crystal; space group; theory; remark; total magnetic moment per atom [Bohr magnetons per atom]
SrY2Zn2Bi4; P6_3/mmc, no. 194; DFT (r2SCAN); -; 0.00
MgAl6P6Te; Cmc21; DFT (r2SCAN); -; 0.00
anhydrous calcium sulfate; I-4, no. 82; hybrid DFT (HSE06); -; 0.00
ZrNbNi4Si4; P4/mmm, no. 123; DFT (r2SCAN); -; 0.00
perovskite EuVO3; -; DFT (PBE); -; 0.00
Li3V2O5; C2/m; r2SCAN+U; -; 0.00
BiAuTe; C2/c, no. 15; r2SCAN+rVV10; -; 0.00
Ba4MnNbO9; P2; r2SCAN+U; -; 0.00
LiRhIn; P6_3/mmc, no. 194; DFT (r2SCAN); -; 0.00
SrBi2O4; C2/m, no. 12; r2SCAN+rVV10; -; 0.00
TlNi3AlO8; R-3m; DFT (r2SCAN); -; 0.00
AcICl3; P21; r2SCAN+rVV10; -; 0.00
CaRhBe; Pnma; DFT (PBE); -; 0.00
Ca3Co5O10; P1; r2SCAN+U; the magnetic order is undecided; 0.06
Na2Ca3Ta2O9; R32; DFT (r2SCAN); -; 0.00
LuThIr; Pnma, no. 62; DFT (r2SCAN); -; 0.00
LaGdNi2; Amm2, no. 38; DFT (r2SCAN); -; 1.86
FeO; I41/acd; r2SCAN+U; -; 0.00
BaCrSe3; P-1, no. 2; r2SCAN+rVV10; -; 0.00
bismuth orthoborate; R-3c, no. 167; r2SCAN+D4; -; 0.00
Na2Mn5As4; I-42m, no. 121; r2SCAN+rVV10; -; 0.45
AgF4; Cmc2_1, no. 36; DFT (PBE); -; 0.00
K2Fe2Sn3O10; R3, no. 146; r2SCAN+U; -; 0.00
Ni4As5Se3; R3, no. 146; DFT (r2SCAN); -; 0.00